DFT results

Crystal  System  Functional  Remark  Result
thermal ALD of NiSi2 on Si-terminated NiSi2(111) from Ni(CH2CHCH2)Cp, then Si3H8  doses: 10 Pa for 2 s then 100 Pa for 10 s, with 5 s purges  a mean-field microkinetic model on optB88-vdW//rev-vdW-DF2 (worse than guessing on published processes)  this model missed its lab check; growth from the precursor alone may be false; the model has no sink for the precursor's carbon, so any that stays limits growth; self-limited growth, off the film's composition; the amount may depend on the film's assumed reach  net Ni GPC at 100 °C 11 atoms/nm²; net Si GPC at 100 °C 11 atoms/nm²
Ni2Si thermal ALD (Ni(CO)4 → SiH2Cl2) on Ni-terminated delta-Ni2Si(100) (b < a < c)  doses: 10 Pa for 2 s then 100 Pa for 10 s, with 5 s purges  a mean-field microkinetic model on optB88-vdW//rev-vdW-DF2 (worse than guessing on published processes)  this model missed its lab check; growth from the precursor alone may be false; the model has no sink for the precursor's carbon, so any that stays limits growth; some by-products' volatility is assumed; unlimited, CVD-like growth from an endless supply of gas, off the film's composition, with solid C favoured  net Ni GPC at 400 °C 160000 atoms/nm²; net Si GPC at 400 °C 160000 atoms/nm²